Calculated properties

The reaction C5H13O2Si* → C3H7* + C2H6O2Si* at a full inhibitor layer of trimethoxy(propyl)silane (bound by Si(nPr)(OMe)3 → SiC5H13O2* + CH3O*; 1.7 per nm²) on bare TiN(100) (1.78 nm² cell) was studied in r2SCAN+rVV10 (remark: this method missed its lab check on layers' densities and losses; the products may lie far above their lowest places), where its ΔEr (products adsorbed on the surface) equals 1.60 eV.
Tetraisopropoxohafnium adsorbed on a full inhibitor layer of acetic acid (bound by AcOH → C2H3O2* + ½ H2; 7.4 per nm²), less one molecule per cell, on bare (110) face of tungsten (10 Pa gas pressure, 1.48 nm² cell) was studied in transition-state theory on optB88-vdW//r2SCAN+rVV10 (remark: not checked against measurements; with estimated vibrations), where its log10(θ) at adsorption-desorption equilibrium for the intact molecule, 250 °C, reactions ignored equals -7.1.
Within transition-state theory on HSE06-D3(BJ)//r2SCAN+rVV10, tricarbonyl(1,3-cyclohexadiene)ruthenium adsorbed on a full inhibitor layer of acetic acid (bound by AcOH + OH* → C2H3O2* + H2O; 0.7 per nm²) on methylated amorphous SiO2 (a model of SiOCH), with 2.8 Si-CH3 and 1.4 OH per nm² (1.45 nm² cell, gas at 10 Pa) (remark: not checked against measurements; one patch of a glass that a learned potential made; the slab may have a lower form; with estimated vibrations) is found to have a log10(θ) at adsorption-desorption equilibrium for the intact molecule, 250 °C, reactions ignored of -8.6.
Within optB88-vdW//rev-vdW-DF2, CH3C(CH3)OH(a) → CH3C(CH2)OH(a) + H(a) on the Ir(111) facet (remark: not checked against measurements) is found to have a ΔE_rxn (species adsorbed separately) of -0.26 eV.
rs-MgO ((111) film at 0% biaxial strain, space group Fm-3m) was studied in DFT (LDA) (remark: not checked against measurements), where its elastic strain energy relative to the stress-free state equals 0.0 meV per formula unit and its avg. in-plane stress (tensile +, compressive −) equals 0.0 GPa.
MoF3(a) → MoF2(a) + F(a) on the Mo(110) facet was studied in rev-vdW-DF2, where its d(Mo–F) at the transition state for the bond being cleaved equals 2.26 Å, its ν_imag of the transition state (magnitude, slab frozen) equals 93 1/cm, its Bader charge on the adsorbate in the transition state (net) equals -1.19 e and its ZPE difference between transition state and initial state equals -0.03 eV.
an O vacancy that has trapped two H in amorphous In2O3 (mean across sites) was studied in r2SCAN + transition-state theory (remark: a learned potential made the glass; not checked against measurements; in r2SCAN it would probably ionise first at some sites), where its lg of the lowest-barrier 2 metal–H → metal–H + hydroxyl rate in s⁻¹, 0 charge state, 100 °C equals -1.9, its lg of the lowest-barrier 2 metal–H → metal–H + hydroxyl rate in s⁻¹, 0 charge state, 250 °C equals 2.4 and its lg of the lowest-barrier 2 metal–H → metal–H + hydroxyl rate in s⁻¹, 0 charge state, 400 °C equals 4.9.
An O atom (bonded to 3 Ga; 1.78 Å from the defect) at interstitial H (charge +1; as a hydroxyl; nearest metals Ga at 2.4 Å, Ga at 2.6 Å, Ga at 2.6 Å, Ga at 2.8 Å and Ga at 3.4 Å) in amorphous oxide of Ga and Zn in the atomic ratio 5:1 was studied in DFT-r2SCAN (remark: such values missed their lab check; a learned potential made the glass; includes a lasting rearrangement of the glass), where its NQCC C_Q for ¹⁷O equals -3.82 MHz and its electric field gradient asymmetry parameter equals 0.77.
Within r2SCAN + Boltzmann transport with a constant mean free path, LiRhAl2 (Fm-3m, no. 225) (r²SCAN geometry) (remark: this method missed its lab check) is found to have a 295 K ordinary Hall coeff. (low field, − for electrons, + for holes) of 0.588 ×10⁻¹⁰ m³/C.
A C atom (in C6H16NSi; bonded to 3 H and C; one of 4 alike) of reacted SiH3(NiPr2) (split into C6H16NSi (on Ga and O) and H (on Zn)) on bare amorphous InGaZnO4 substrate (adsorption density 0.86 nm⁻²) was studied in PBEsol ΔSCF on r2SCAN+rVV10 geometries (remark: not checked against measurements; one small patch, and a learned potential made the glass; other products may be lower), where its C 1s core-level shift with respect to C bound to 3 H and another C in gaseous SiH3(NiPr2) equals 0.33 eV.
Within ωB97M-V//ωB97X-D3(BJ), the Al(NCO)2 + NCO dissociation channel of the isolated Al(NCO)3 molecule (remark: not checked against measurements) is found to have a bond dissociation energy at 0 K of 5.39 eV.
An In atom (bonded to 5 O; to 4 O without the defect; 3.88 Å from the defect) at interstitial H (charge -1; as H on metal; nearest metals In at 1.8 Å, Zn at 1.9 Å, Zn at 1.9 Å, Zn at 2.3 Å and Ga at 3.2 Å) in a-InGaZnO (In:Ga:Zn = 2:1:1) was studied in LAK on r2SCAN geometries (remark: such values missed their lab check, which had only other elements; a learned potential made the glass; usually not the lowest form at this charge), where its ¹¹⁵In quadrupole coupling C_Q (eQV_zz/h) equals 256 MHz.
Within r2SCAN+rVV10, a free-standing (001) film of 8 cation layers cut from α-PbO2-type (Pbcn) GeO2 (indexed on a 4.3 × 5.3 × 4.8 Å cell, bare) (remark: not checked against measurements) is found to have a mean QTAIM charge of the cations in cation plane 1 from the surface (top and bottom averaged) of 2.44 e, a mean QTAIM charge of the cations in cation plane 2 from the surface (top and bottom averaged) of 2.58 e, a mean QTAIM charge of the cations in cation plane 3 from the surface (top and bottom averaged) of 2.59 e and a mean QTAIM charge of the cations in cation plane 4 from the surface (top and bottom averaged) of 2.58 e.
an isolated slab with 8 metal-atom layers built from bulk P42/nmc HfO2 in the (100) orientation (indexed with a = 3.6 Å, b = 3.6 Å, c = 5.2 Å, slab cell relaxed in plane, per-area values normalized to the as-cut area, no adsorbates) was studied in r2SCAN+rVV10 (remark: this method missed its lab check; the film left that phase as it relaxed, and what it became depends on the search), where its percent change in the distance between cation planes 1 and 2 with respect to the bulk (counting inward from each surface and averaging the two) equals -38.8 %, its percent change in the distance between cation planes 2 and 3 with respect to the bulk (counting inward from each surface and averaging the two) equals 45.6 %, its percent change in the distance between cation planes 3 and 4 with respect to the bulk (counting inward from each surface and averaging the two) equals -31.9 % and its percent change in the distance between cation planes 4 and 5 with respect to the bulk (counting inward from each surface and averaging the two) equals 41.8 %.
the gas-phase dissociative ionization e⁻ + HfCl(OH) → Hf(OH) + Cl⁺ + 2 e⁻ was studied in ωB97M-V//ωB97X-D3(BJ) (remark: not checked against measurements; the spin-orbit correction may lower a closed shell slightly too much), where its 0 K thermochemical limit for the reaction equals 18.19 eV.
the reaction CH3C(CH2)CH3* → CH3C(CH2)CH2* + H* on Si-terminated Mo3Si(110) was studied in RPBE//rev-vdW-DF2 (remark: not checked against measurements), where its ΔE_rxn (species adsorbed separately) equals 0.27 eV.
Si–Cl bond cleavage by HF2⁻ in aqueous solution in the Si(OSiH3)2(OH)-Cl cluster model of SiO2 with residual Cl (extra explicit H2O: 3, etchant: 1 mol/L, pathway: direct, no adduct) was studied in LC-ωPBE-D3(BJ)/SMD//B3LYP-D4 (remark: this method missed its lab check; the change with temperature is unreliable), where its lg(k/s⁻¹) per bond from Eyring theory at 80 °C and c(etchant) = 1 mol/L equals 4.5.
Within RPBE//r2SCAN+rVV10, the reaction SiH2Cl2 → SiH2Cl* + Cl* (dissociative adsorption) on Ru(0001) surface, no adsorbates or surface termination groups (1.01 nm² supercell) (remark: not checked against measurements; other bonds change too) is found to have a reaction energy from separated reactants to product of -2.27 eV.
ScCl2(AsH3)⁺ formation from gas-phase ScCl3(AsH3) (e⁻ + ScCl3(AsH3) → ScCl2(AsH3)⁺ + Cl + 2e⁻) was studied in B2GP-PLYP-D3(BJ)//ωB97X-D3(BJ) (remark: not checked against measurements), where its 0 K thermochemical limit for the reaction equals 11.59 eV.
Within RPBE//r2SCAN+rVV10, the reaction SiH2CH3* + H* → SiH2* + CH4(g) (elimination from an adsorbed fragment; the group's CH3 leaves with the other site's H) at two bonded surface atoms (Si-SiH2CH3 and Si-H) on Si(110) slab with the remaining surface sites capped by H atoms (cell area 1.25 nm²) (remark: not checked against measurements; the path's product lies well above the lowest) is found to have a back-reaction barrier from the surface-bound products of 0.84 eV.
Within scalar-relativistic r2SCAN, a free pair of neutral bromine and technetium atoms (lowest potential curve found, separated-atom asymptote set to zero) (remark: not checked against measurements) is found to have a V(r = 0.3 Å) of 9373.4 eV, a V(r = 0.35 Å) of 6249.0 eV, a V(r = 0.4 Å) of 4375.2 eV, a V(r = 0.45 Å) of 3176.9 eV, a V(r = 0.5 Å) of 2269.1 eV and a V(r = 0.6 Å) of 1218.9 eV.
Within RPBE//rev-vdW-DF2, NH3 adsorbed on Al/Ni-terminated NiAl(110) (remark: the same calculation in rev-vdW-DF2 missed its lab check) is found to have a ΔE_ads (negative for stable adsorption) of -0.48 eV.
the gas-phase reaction Mg(acac)2(OH2) → Mg(acac)2 + H2O (acac: acetylacetonato) was studied in a collision-limit estimate on PBE0-D3(BJ) (remark: not checked against measurements; at the collision or kT/h limit), where its log10 k∞ (s⁻¹), upper bound, 400 °C equals 13.1.
the SiH2 + SiH3 dissociation channel of the isolated Si2H5 molecule was studied in PBE0-D3(BJ)//ωB97X-D3(BJ) (remark: not checked against measurements), where its bond dissociation energy at 0 K equals 2.60 eV.
Within harmonic transition-state theory on r2SCAN+rVV10//rev-vdW-DF2, the reaction Rh(C2H4)2(Cp)* → Rh(cyclo[CCHCHCHCH])(C2H4)2* + H* on Rh(111) precovered with 10.2 O per nm² (supercell area of 1.57 nm²) (remark: the same calculation in rev-vdW-DF2 missed its lab check on clean surfaces' barriers; any barrier to entering the layer is left out; the slab's lower magnetic state isn't used; may be too fast, as any rise to the separated fragments isn't counted) is found to have a common logarithm of the reaction probability per surface collision from the gas phase at 300 °C, layer blocking not included of 0.0.
Vanadium on the Si site in β-Si3N4 (total spin moment of 1 μB in the 0 charge state and 2 μB in the -1 charge state) was studied in DD-r2SCAN, where its ΔQ (0/-1) equals 1.02 amu^½ Å and its maximum displacement of any atom between the q = 0 and q = -1 geometries equals 0.11 Å.
An O vacancy (charge +1; the missing O was bonded to 2 Ga and 1 Zn; nearest metals Ga at 1.7 Å, Ga at 2.2 Å, Ga at 3.1 Å, Zn at 3.3 Å and Zn at 3.4 Å) in amorphous In-Ga-Zn oxide (In:Ga:Zn = 1:1:2) was studied in DFT-HSE06 (remark: not checked against measurements; a learned potential made the glass), where its excess energy over the mean of the next higher and next lower charge states (positive means never the ground state) equals 1.10 eV.
the gas-phase ion-pair formation e⁻ + AlMe(NMe2) → Al(NMe2)⁺ + CH3⁻ + e⁻ was studied in B2GP-PLYP-D3(BJ)//ωB97X-D3(BJ) (remark: not checked against measurements), where its 0 K thermochemical limit for the reaction equals 9.46 eV.
HfGa (Pbcm, no. 57) (r2SCAN-optimized geometry, lattice parameters a > b > c) was studied in DFT-r2SCAN, where its specific Sharvin conductance, (001) plane equals 0.342 ×10¹⁵ S/m², its specific Sharvin conductance, (100) plane equals 0.114 ×10¹⁵ S/m², its specific Sharvin conductance, (010) plane equals 0.247 ×10¹⁵ S/m², its specific Sharvin conductance, (110) plane equals 0.207 ×10¹⁵ S/m², its specific Sharvin conductance, (101) plane equals 0.308 ×10¹⁵ S/m² and its specific Sharvin conductance, (011) plane equals 0.319 ×10¹⁵ S/m².
Tricarbonyl(2,3-dimethylbutadiene)ruthenium adsorbed on a full inhibitor layer of ethanol (bound by EtOH → C2H5O* + ½ H2; 4.7 per nm²) on bare (111) face of copper (surface cell area 1.48 nm²) was studied in r2SCAN+rVV10 (remark: not checked against measurements), where its energy change on adsorption of the intact molecule (negative if bound) equals -0.48 eV.
Within DFT-PBEsol, the step along [010] on the Al-terminated (100) surface of RuAl (Pm-3m, no. 221) (unreconstructed, one layer high, from the vicinal (401) surface with terraces 11.9 Å wide, second lowest-energy edge termination in PBEsol at midway chemical potentials, whose least coordinated atom is Al with 8 neighbours, with 0.5 fewer Al atoms per period than the crystal and its terraces would have, mean over the Al atoms with 9 neighbours within 3.09 Å) is found to have an outward displacement from the bulk position normal to the vicinal surface of -0.17 Å and an average relative bond-length change Δd/d_bulk of -2.5 %.
Within HSE06//r2SCAN+rVV10, hydroxyl-terminated anatase TiO2(001) (4.7 μ1-OH nm⁻²) after HF adsorption at 0.8 nm⁻² (1.28 nm² supercell) (remark: a rebuilt layer, which a real surface needn't reach) is found to have a change in vacuum level on surface modification, aligned to the potential in the slab interior of -0.17 eV.